Computed values

* (CH3)3CNH2* → CH3C(CH2)(CH3)NH2* + H* on Ir(111) with 2.5 nm⁻² of preadsorbed N,N'-dimethylacetamidinate, 1.61 nm² cell, Me-amd: N,N'-dimethylacetamidinate: optB88-vdW//rev-vdW-DF2 (remark: the same calculation in rev-vdW-DF2 missed its lab check on clean surfaces' barriers; any barrier to entering the layer is left out) apparent activation energy relative to the gas-phase reactant -0.25 eV
* hexafluoroacetylacetone (enol) adsorbed on amorphous Al2O3 with 7.2 F per nm², intact molecule, surface coverage 0.90 nm^-2: RPBE-D3//r2SCAN+rVV10 (remark: not checked against measurements; one small patch, and a learned potential made the glass; the surface is metastable, as it has a lower form) ΔE_ads (negative means binding) -1.05 eV
* α-quartz silicon(IV) oxide, Ga_Si–Zr_Si, net spin moment: 2 μB for charge +1, 1 μB for charge 0, metastable defect configuration for charge +1: DD-r2SCAN (remark: the same atoms are lower as another defect) total mass-weighted distortion ΔQ (+1/0) 3.57 amu^½ Å, maximum displacement of any atom between the q = +1 and q = 0 geometries 0.32 Å
* diffusion of the pair of substitutional Ru and a vacancy on Ni sites along the Σ3 (112)[1-10] symmetric tilt grain boundary in CsCl-type NiAl: r2SCAN (remark: not checked against measurements; may depend on the cell's width) E_seg relative to the same defect in bulk NiAl (negative = bound) -0.01 eV
* hydroxylated monoclinic HfO2(-111), with 2.3 terminal OH, 2.3 bridging OH and 2.3 H2O per nm², Ga atom (in C2H6Ga; bonded to 2 C, and to 2 O of the surface) of the adsorbed product of the step O-H* + GaMe3 → O-GaMe2* + CH4, coverage 0.76 per nm²: r2SCAN ΔSCF on r2SCAN+rVV10 geometries (remark: not checked against measurements; the product may have lower forms) XPS shift ΔE_B of Ga 2p3/2 relative to Ga with 3 C neighbours in trimethylgallium vapour -1.32 eV, initial-state component of the Ga 2p3/2 core-level shift (CLS) with respect to Ga bonded to 3 C in the free GaMe3 molecule -0.41 eV, ΔE_FS, final-state Ga 2p3/2 shift relative to Ga with 3 C neighbors in free Ga(CH3)3 -0.91 eV
* hexagonal elemental ruthenium (space group #194), substitutional-interstitial Mo-H pair (Mo on the Ru site), cell with 96 lattice sites, defect–defect distance 4.51 Å, 1 bridging host atom, H 6-fold coordinated to Ru: r2SCAN V_rel(pair) − ΣV_rel(isolated defects) -0.1 Å^3, maximum host-atom displacement 0.05 Å, q_Bader(Mo) 0.83 e, minimum Mo-Ru distance 2.62 Å, off-center displacement of Mo 0.01 Å, q_Bader(H) -0.20 e
* beta-gallia, In_Ga–V_O, charge +1, spin 1/2, on the Ga site with 4 O at a mean 1.84 Å and the O site with 3 Ga at a mean 1.91 Å, about Cs symmetry, nucleus: O with 4 Ga at 1.92 to 2.08 Å, 3.99 Å from the atom with the most spin: HSE06 (remark: this charge is never the stable one; the sign means little, as η is near 1) quadrupolar coupling constant χ of oxygen-17 -2.45 MHz, asymmetry parameter η 0.90
* H-passivated Si(110) surface with one H per top-layer Si, ordered monolayer of the alkene C10H20 (Si-H* + R-CH=CH2 → Si-CH2CH2R*, R = octyl), Γ = 3.19 molecules nm⁻², 2/cell: BEEF-vdW on rev-vdW-DF2 geometries (remark: not checked against measurements) monolayer formation energy per molecule from the uncoated substrate and the vapor (negative values favorable) -1.61 eV
* Tb-doped polar orthorhombic ZrO2 (Pca2₁) with Tb on 18.8% of cation sites and charge-compensating vacancies on 4.69% of O sites, σ = 0, single SQS configuration, Zr26Tb6O61: r2SCAN+rVV10 (remark: the polar phase is strongly distorted; a more distorted form of the stress-free polar phase is lower) mean Born charge of terbium 3.98 e, mean Born charge of zirconium 5.30 e, mean Born charge of oxygen -2.65 e
* amorphous InGaZnO4 (cooled at 270 K/ps), Ga atom (bonded to 4 O; 2.69 Å from the defect) at an O vacancy with one H 3.0 Å away (charge -1; as H on metal; the missing O was bonded to 1 In, 1 Ga and 1 Zn; the metals nearest to the vacant site are Zn at 1.6 Å, In at 2.0 Å, Ga at 2.5 Å, Zn at 3.1 Å and Zn at 3.5 Å): HSE06 on r2SCAN geometries (remark: such values missed their lab check; a learned potential made the glass; it may ionize in a larger cell; metals trap two of the electrons, and in HSE06 such forms are almost never as stable as charge +1; includes a lasting rearrangement of the glass) ⁷¹Ga quadrupole coupling constant (C_Q) -16.2 MHz
* SrTiO3 glass, reaction Ti-O + HF → Ti-F + H-O of one molecule with one Ti-O bond, at one 1.8 Å bond of the attacked TiO5 unit, selected for low transition-state energy, the leaving O bound to 1 Ti and 3 Sr at 100°, 100° and 106° from the bond: r2SCAN on r2SCAN+rVV10 geometries (remark: the same calculation in r2SCAN+rVV10 missed its lab check on reaction energies; a learned potential made the glass; other bonds change too; the search is unsure in glasses with a metal; the molecule falls apart with no barrier; the attacked bond doesn't fully break) E(product) − E(empty glass) − E(free molecule) -1.55 eV
* β-Si3N4(0001) with 6.0 F and 6.0 NH per nm², band of the N-H stretch of weakly hydrogen-bonded NH bonded to two Si (9 modes per cell), in-plane cell area of 1.5 nm²: rev-vdW-DF2 (remark: such values missed their lab check in r2SCAN+rVV10) intensity-weighted harmonic frequency ΣI_iω_i/ΣI_i 3428 1/cm
* (111) face of TiN with NH filling all positions of the missing next nitrogen layer, surface N atom (bonded to 3 Ti, and to Al of the adsorbate; level with the adsorbate-free surface's top heavy atom) beside the adsorbed product of the step N-H* + AlCl3 → N-AlCl2* + HCl, adsorption density 1.08 nm⁻²: r2SCAN on r2SCAN+rVV10 geometries (remark: an idealized termination; the product may have lower forms) N Bader charge (ground state) -1.75 e, atoms-in-molecules (AIM) charge on N with the core vacancy present and its charge counted -1.47 e
* Cl(ads) on CoSi2(111) (Si termination, H precoverage 10.8 nm⁻²), in-plane cell area 1.12 nm²: r2SCAN+rVV10//rev-vdW-DF2 (remark: the same calculation in rev-vdW-DF2 missed its lab check on clean surfaces) binding energy to the surface (negative if bound) -3.60 eV, coverage-induced change in adsorption energy from the clean surface (positive if weaker) -0.23 eV